Simulation summary

NbMoCr4 in F-43m, W substituting for Mo, 1 in 4; BLYP; density of states within about 0.4 eV of the Fermi level: 1.305 states/eV per atom
WSi<sub>4</sub>C<sub>5</sub> in #160, Sn substitutional on Si (site 4 of 4), 1 in 16; r2SCAN (remark: doubtful: the cells may differ in a second way, such as a distortion that only some of them made, so their differences needn't come from the stated change); density of states within about 0.4 eV of the Fermi level: 0.217 states/eV per atom
MgLaRu<sub>2</sub>Ge<sub>2</sub> in #99, neutral Ge-on-Mg antisite, 24-atom cell; optB88-vdW; density of states within about 0.4 eV of the Fermi level: 0.465 states/eV per atom
ordered Hf<sub>0.5</sub>Zr<sub>0.5</sub>Ge in #26, Pb substitutional on Ge (next to 2 Ge, 4 Hf and 3 Zr), 1 in 16; HSE12s; density of states within about 0.4 eV of the Fermi level: 0.249 states/eV per atom
Ti8C3N4 in C2/m, B substituting for C (site 2 of 2), 1 in 6; HISS; density of states within about 0.4 eV of the Fermi level: 0.204 states/eV per atom
LuRhSn in #157; r²SCAN+SOC; density of states within about 0.4 eV of the Fermi level: 0.519 states/eV per atom
Sc<sub>3</sub>CoAu<sub>2</sub> in #123, Mg substitutional on Sc (13-fold site), 1 in 12; PBEsol; density of states within about 0.4 eV of the Fermi level: 0.704 states/eV per atom; spin polarisation near the Fermi level: -1.06 %; net spin moment of the cell: 1.204 μB; largest spin moment on one atom: 0.566 μB
Zr<sub>3</sub>IrNi<sub>2</sub>Zn<sub>3</sub> in #189; vdW-DF3-opt1; density of states within about 0.4 eV of the Fermi level: 0.749 states/eV per atom
GaAl<sub>3</sub>N<sub>3</sub>Sb, neutral Al vacancy (site 3 of 3) in a sheet, 32-atom cell; r2SCAN; density of states within about 0.4 eV of the Fermi level: 0.265 states/eV per atom
Pt<sub>5</sub>PdZn<sub>2</sub> in #55, Cd substitutional on Zn, 1 in 8; PBEsol; density of states within about 0.4 eV of the Fermi level: 0.792 states/eV per atom
ZrCu5Al7 in C2, neutral Al vacancy (next to 7 Al, 6 Cu and 1 Zr), 26-atom cell; HSE06; density of states within about 0.4 eV of the Fermi level: 0.249 states/eV per atom
Ba3Ga2Ge2 in Immm; r2SCAN; density of states within about 0.4 eV of the Fermi level: 0.370 states/eV per atom
HfWTi<sub>2</sub>O<sub>8</sub> in #115; MS-B86bl; density of states within about 0.4 eV of the Fermi level: 0.228 states/eV per atom
ordered Hf<sub>0.5</sub>Zr<sub>0.5</sub>CuSn<sub>2</sub> in #99, neutral Cu self-interstitial, 32-atom cell; HSE06; density of states within about 0.4 eV of the Fermi level: 0.309 states/eV per atom
YAgCu in I4mm, Ca substituting for Y, 1 in 9; r2SCAN; density of states within about 0.4 eV of the Fermi level: 0.393 states/eV per atom
Ba<sub>2</sub>Pd<sub>6</sub>AlB in #12; HSE06; density of states within about 0.4 eV of the Fermi level: 0.300 states/eV per atom
Sc2MoAl3 in R-3m, Nb substituting for Sc, 1 in 16; r²SCAN+D3(BJ)-ATM; density of states within about 0.4 eV of the Fermi level: 0.652 states/eV per atom
LaCu6Si2 in P4/mmm, Sb substituting for Si, 12.5% Sb; HSEsol; density of states within about 0.4 eV of the Fermi level: 0.303 states/eV per atom
Sr<sub>6</sub>RhPt in #163, Ag substitutional on Pt, 1 in 4; PBEsol; density of states within about 0.4 eV of the Fermi level: 0.634 states/eV per atom
La<sub>4</sub>CuPdSn<sub>8</sub> in #8; BLYP; density of states within about 0.4 eV of the Fermi level: 0.400 states/eV per atom
Zr<sub>4</sub>Co<sub>7</sub>Ge<sub>3</sub>Si<sub>3</sub> in #160; BEEF-vdW; density of states within about 0.4 eV of the Fermi level: 0.540 states/eV per atom
Co<sub>3</sub>ZnGa<sub>2</sub> in #123, Fe substitutional on Co (next to 8 Ga), 1 in 12; SOGGA; density of states within about 0.4 eV of the Fermi level: 0.765 states/eV per atom
Ba<sub>2</sub>CuGa<sub>7</sub> in #35; r²SCAN+SOC (remark: doubtful); density of states within about 0.4 eV of the Fermi level: 0.329 states/eV per atom
TiNb<sub>2</sub>WC<sub>2</sub> in #6, O substitutional on C (next to 5 Nb and 1 Ti), 1 in 8; PBEsol; density of states within about 0.4 eV of the Fermi level: 0.448 states/eV per atom
YMnSi in #62; r2SCAN; density of states within about 0.4 eV of the Fermi level: 0.631 states/eV per atom; largest spin moment on one atom: 3.776 μB
CoPtSe4, sheet; r2SCAN; density of states within about 0.4 eV of the Fermi level: 0.739 states/eV per atom
CuO in #131, Cr substitutional on Cu, 1 in 16; BLYP; density of states within about 0.4 eV of the Fermi level: 0.570 states/eV per atom; spin polarisation near the Fermi level: 2.87 %; net spin moment of the cell: 2.609 μB; largest spin moment on one atom: 3.116 μB
Ti2Si3 in P63/mmc, Mn substituting for Ti, 1 in 16; AM05; density of states within about 0.4 eV of the Fermi level: 0.587 states/eV per atom; spin polarisation near the Fermi level: -0.04 %; net spin moment of the cell: 2.41 μB; largest spin moment on one atom: 2.342 μB
GaSnTe in #12; r²SCAN+D3(BJ); density of states within about 0.4 eV of the Fermi level: 0.090 states/eV per atom; shear modulus (Hill average): 15.15 GPa; Young's modulus (Hill average): 38.24 GPa; Poisson's ratio (Hill average): 0.262
Sc<sub>4</sub>As<sub>3</sub>S in #65, neutral S-on-As antisite (site 1 of 2), 32-atom cell; optB88-vdW; density of states within about 0.4 eV of the Fermi level: 0.316 states/eV per atom
La<sub>2</sub>AgBi in #123, neutral La vacancy, 32-atom cell; r2SCAN; density of states within about 0.4 eV of the Fermi level: 0.799 states/eV per atom
SnSi<sub>5</sub>C<sub>3</sub>Ge<sub>3</sub> in #25, P substitutional on C (site 1 of 3), 1 in 12; vdW-DF-C09; density of states within about 0.4 eV of the Fermi level: 0.111 states/eV per atom